Computed values

We ran LAK on r2SCAN geometries on a Ga atom (bonded to 4 O; 2.97 Å from the defect) at an O vacancy (charge 0; the missing O was bonded to 2 In and 1 Zn; nearest metals In at 1.8 Å, In at 1.9 Å, Zn at 2.0 Å, Ga at 3.0 Å and Zn at 3.4 Å) in InGaZnO4 (amorphous, quench rate = 3 K/ps) (remark: such values missed their lab check; a learned potential made the glass) and found that its ⁷¹Ga NMR quadrupolar coupling parameter C_Q is -17.2 MHz.